Calculated properties

When ScTlK$_2$Cl$_6$ (R3) is calculated with r²SCAN+rVV10, the formation energy is -2.17 eV/atom.
When Ni$_3$Y$_4$Ge (Pmm2) is calculated with r2SCAN, the unscreened plasma energy of free electrons is 2.90 eV, the least unscreened plasma energy over polarisations is 1.64 eV, the lowest plasmon is 13.68 eV, the plasmonic quality −ε1/ε2 at 633 nm is 0.25, the sunlight absorbed by an opaque piece is 42 % and the daylight through a 10 nm film is 27 %.
We ran r²SCAN+rVV10 on C$_{18}$H$_{46}$Cl$_2$N$_2$O$_2$Si$_2$ (P-1) and found that its electron density of states mass is 1.5 m_e, its effective density of conduction states at 300 K is 4.5e+19 per cm³, its distance to the next conduction band is 0.29 eV, its hole mass is 18 m_e, its hole density of states mass is 9.8 m_e and its effective density of valence states at 300 K is 7.6e+20 per cm³.
We ran r²SCAN+rVV10 on La4GeAsS2 (P2/m) and found that its shear modulus is 43.1 GPa, its Young's modulus is 108 GPa, its Poisson ratio is 0.25, its density is 5.73 g/cm³, its hydrostatic bulk modulus is 73.0 GPa and its universal anisotropy index is 1.0.
We ran r²SCAN+rVV10 on YLaNBr$_3$ (C2/m) and found that its mean Bader charge (La) is 1.95 e, its mean Bader charge (Y) is 2.00 e, its mean Bader charge (N) is -1.79 e and its mean Bader charge (Br) is -0.72 e.
When In$_3$Pt$_4$PdBa$_2$ (P-4m2) is calculated with r2SCAN, the electrons per atom (filled shells, Ba 5p) is 5.9, the band centre from the Fermi level (filled shells, Ba 5p) is -13.41 eV, the electrons per atom (filled shells, Pd 4d) is 9.4, the band centre from the Fermi level (filled shells, Pd 4d) is -2.21 eV, the electrons per atom (filled shells, Pt 5d) is 9.2 and the band centre from the Fermi level (filled shells, Pt 5d) is -2.90 eV.
When AlGa$_3$Mg (Cmce) is calculated with r2SCAN, the mean Bader charge (Mg) is 1.55 e, the mean Bader charge (Ga) is -0.71 e and the mean Bader charge (Al) is 0.59 e.
When ordered K$_{0.5}$Na$_{0.5}$GaCl$_4$ (R-3) is calculated with r²SCAN+rVV10, the volume is 26.1 Å³/atom.